Simulation summary

| crystal | space group | method | result |
|---|---|---|---|
| tricobalt tetraselenide | No. 11 | r2SCAN | net moment 0.00 μB per atom |
| Ni$_{2}$In$_{2}$O$_{5}$ | No. 15 | r2SCAN+U | largest atomic moment 1.67 μB; magnetisation 0.00 T; lead of parallel spins over the best other order -42 meV per magnetic atom |
| V$_{2}$SiSe$_{5}$ | No. 11 | r2SCAN+rVV10 | energy of formation -0.81 eV per atom |
| YCr$_{2}$Si$_{2}$C | No. 123 | PBEsol | volume 13.3 Å³ per atom |
| cubic Ca$_{3}$AsN | - | r2SCAN+rVV10 | bulk modulus 68 GPa |
| Co$_{2}$HfSnO$_{6}$ | No. 73 | r2SCAN+U+rVV10 | volume 11.6 Å³ per atom |
| Na$_{4}$MoSe$_{5}$ | No. 1 | r2SCAN | net moment 0.00 μB per atom |
| PaNiAg4 | Cmcm | r2SCAN | volume 17.6 Å³ per atom |